Simulation summary

* first transition state in the aqueous cleavage of the Si-O bond of Si(NH2)3-OSiH3 (a cluster model of silicon oxynitride) by water (helped by NH3), 3 further explicit waters, etchant at 1 mol/L, associative path; at this point: Si-O forms and H transfer: B3LYP-D4/C-PCM Si–O distance to the leaving group 1.742 Å, imaginary frequency (absolute value) 586 1/cm, Si···O distance for the bond being formed 1.962 Å, angle between the forming bond and the leaving-group bond 179 degrees
* intermediate in the aqueous cleavage of the Si-O bond of SiF-O at a corner of the cube Si8O12, whose other corners bear H (a cluster model of SiO2) by acid hydrolysis with H3O⁺, 3 further explicit waters, etchant at 1 mol/L, associative path; at this point: adduct: B3LYP-D4/C-PCM Si–O distance to the leaving group 1.732 Å
* the third intermediate in the aqueous cleavage of the Si-O bond of SiF-O at a corner of the prism Si6O9, on the edge between its two triangles, whose other corners bear H (a cluster model of SiO2) by acid hydrolysis with H3O⁺, 3 further explicit waters, etchant at 1 mol/L, associative path; at this point: adduct: B3LYP-D4/C-PCM Si–O distance to the leaving group 1.881 Å
* transition state of the gas-phase ligand exchange Ru(acac)2(CO)2 + SiH(CH3)3 → RuH(acac)(CO)2 + Si(CH3)3(OC(CH3)(CHC(CH3)(O))), singlet path; acac: acetylacetonate: ωB97X-D3(BJ) incipient Si–O bond distance 1.97 Å, Mayer bond order (MBO) of the Si–O bond being formed 0.53
* second intermediate in the aqueous cleavage of the Si-O bond of SiF3-OAl(OH)2(H2O) (a cluster model of a silicate of Al) by OH⁻, 3 further explicit waters, etchant at 1 mol/L, associative path; at this point: adduct: B3LYP-D4/C-PCM Si–O distance to the leaving group 1.619 Å
* first transition state in the aqueous cleavage of the Si-O bond of SiF3-OAl(OH)3⁻ (a cluster model of a silicate of Al) by HF, 3 further explicit waters, etchant at 1 mol/L, associative path; at this point: Si-F forms: B3LYP-D4/C-PCM Si–O distance to the leaving group 1.576 Å, imaginary frequency (absolute value) 118 1/cm, Si···F distance for the bond being formed 2.350 Å, angle between the forming bond and the leaving-group bond 85 degrees
* first intermediate of hydrolysis of the Si-O bond of the SiO₂ cluster model Si(OSiH₃)(OH)₂-OSiH₃ in water, 2 further explicit waters, in pure water, associative path; at this point: adduct: B3LYP-D4/C-PCM Si–O distance to the leaving group 1.653 Å
* the third transition state in the aqueous cleavage of the Si-O bond of Si(OH)3-OGe(OH)3 (a cluster model of SiGe's oxide) by H3PO4 with H3O⁺, 3 further explicit waters, etchant at 1 mol/L, its parts already together, associative path; at this point: Si-O breaks: B3LYP-D4/C-PCM Si–O distance to the leaving group 2.155 Å, imaginary frequency (absolute value) 82 1/cm
* intermediate in the aqueous cleavage of the Si-O bond of SiF-O at a corner of the cube Si8O12, whose other corners bear H (a cluster model of SiO2) by HF with H3O⁺, 3 further explicit waters, etchant at 1 mol/L, its parts already together, associative path; at this point: adduct: B3LYP-D4/C-PCM Si–O distance to the leaving group 1.702 Å
* SiO₂ cluster model Si(OH)₂F-OSi(OH)₃ in the intermediate state of its Si–O bond-breaking reaction with HF in water, no further explicit waters, etchant at 1 mol/L, associative path; at this point: adduct: B3LYP-D4/C-PCM Si–O distance to the leaving group 1.632 Å
* fourth transition state in the aqueous cleavage of the Si-O bond of Si(OH)F2-OSiH3 (a cluster model of SiO2) by acid hydrolysis with H3O⁺, 4 further explicit waters, etchant at 1 mol/L, associative path; at this point: Si-O breaks: B3LYP-D4/C-PCM Si–O distance to the leaving group 2.215 Å, imaginary frequency (absolute value) 144 1/cm
* gas-phase protolysis SiH(N(CH3)2)3 + CH3OH → Si(N(CH3)2)3(OCH3) + H2: ωB97X-D3(BJ) length of the new silicon–oxygen bond in the first reaction product 1.65 Å, Mayer's bond order for the new silicon-oxygen bond in the first-listed product 1.16, q_Hirshfeld(Si) in product 1 0.48 e, second-product H–H separation for the newly formed bond 0.76 Å, Mayer bond order of the new H-H bond in the second product 1.00